Simulation summary

| crystal | symmetry | theory | energy cost of exfoliation per unit area (ΔE_exf) [meV Å⁻²] | exfoliation energy without dispersion correction [meV Å⁻²] |
|---|---|---|---|---|
| orthorhombic Ge1 Te4 Ti1 | Cmc21 | r²SCAN+rVV10 | 23.0 | 6.05 |